When the Ge 3d core level of GeTe in Pnma, no. 62 (reference: germanium, in space group 227) is calculated with r²SCAN, the BE relative to the VBM is 29.81 eV, the BE shift is 0.45 eV, the initial-state contribution to the core-level shift is 0.31 eV and the core-hole screening contribution to the binding energy shift is 0.14 eV.

When the Al 2p core level of Ga7AlAs8 in F-43m (reference: aluminium, in space group 225) is calculated with r²SCAN, the BE relative to the VBM is 72.88 eV, the BE shift is 0.18 eV, the initial-state contribution to the core-level shift is -0.39 eV and the core-hole screening contribution to the binding energy shift is 0.57 eV.

When the Ba 3d5/2 core level of BaSiO₃ in P2₁2₁2₁, no. 19 is calculated with HSE06, the BE relative to the VBM is 773.30 eV.

We ran HSE06 on the Cr 2p3/2 core level of A-site-ordered spinel Cr₄InCuS₈ and found that its BE relative to the VBM is 572.80 eV.

When the Cu 2p3/2 core level of stannite HgCu₂SiTe₄ is calculated with HSE06, the BE relative to the VBM is 930.13 eV.

When the O 1s core level of LiTa3O8 in C2/c is calculated with HSE06, the BE relative to the VBM is 526.49 eV.

When the Al 2p3/2 core level of CaAl2O4 in P21/c is calculated with HSE06, the BE relative to the VBM is 70.24 eV.

We ran HSE06 on the O 1s core level of cubic spinel Ga₂ZnO₄ and found that its BE relative to the VBM is 526.82 eV.